TiCa4N4 (Cmcm)
functional: DFT-HSE06
calculated minimum direct band gap: 2.79 eV

CsLa2SbS2 (P-3m1)
functional: DFT-HSE06
calculated minimum direct band gap: 1.61 eV
calculated band gap in the presence of spin-orbit coupling: 0.81 eV

BeCdMg3Te5 (P21)
functional: DFT-HSE06
calculated minimum direct band gap: 3.06 eV
calculated band gap in the presence of spin-orbit coupling: 2.77 eV

Y3NbO7 (C2221)
functional: DFT-HSE06
calculated minimum direct band gap: 4.66 eV
calculated band gap in the presence of spin-orbit coupling: 4.41 eV

RbLuO2 (R-3m)
functional: DFT-HSE06
calculated minimum direct band gap: 5.16 eV
calculated band gap in the presence of spin-orbit coupling: 4.97 eV

CuNa2SbS4 (I-4)
functional: DFT-HSE06
calculated minimum direct band gap: 2.11 eV
calculated band gap in the presence of spin-orbit coupling: 2.11 eV
density: 3.02 g/cm^3
E_compound − E_competing phases: 9 meV per atom

MgZnSi2As4 (I-4)
functional: DFT-HSE06
calculated minimum direct band gap: 1.79 eV

Ti8Hf3GdO23Cl (P1)
functional: DFT-HSE06
calculated minimum direct band gap: 4.59 eV

AgBF4 (I-4)
functional: DFT-HSE06
calculated minimum direct band gap: 5.19 eV
calculated band gap in the presence of spin-orbit coupling: 5.08 eV

Cd2Sr3P2Se2 (R-3m)
functional: DFT-HSE06
calculated minimum direct band gap: 1.90 eV

CuSrBaH4F (Ama2)
functional: DFT-HSE06
calculated minimum direct band gap: 3.53 eV
calculated band gap in the presence of spin-orbit coupling: 3.19 eV

Ba4SrO5 (I4/m)
functional: PBE0
calculated minimum direct band gap: 4.20 eV
density: 5.85 g/cm^3
E_compound − E_competing phases: 14 meV per atom

CaBa2O2I2 (I4/mmm)
functional: DFT-HSE06
calculated minimum direct band gap: 4.49 eV

AlGaZnO4 (Imma)
functional: DFT-HSE06
calculated minimum direct band gap: 5.17 eV
calculated band gap in the presence of spin-orbit coupling: 5.09 eV
density: 5.43 g/cm^3
E_compound − E_competing phases: 7 meV per atom

Mg5SeS4 (R-3m)
functional: DFT-HSE06
calculated minimum direct band gap: 3.92 eV
calculated band gap in the presence of spin-orbit coupling: 3.40 eV

Na2BiNbO6 (R3)
functional: SCAN
calculated minimum direct band gap: 2.00 eV